Calculated properties

| Crystal | Space group | Theory | Remark | Formation energy from the elements [eV/atom] |
|---|---|---|---|---|
| Ga1 Si1 | Amm2, no. 38 | DFT-LDA | doubtful: it includes the strain energy of another functional's geometry | 0.2 |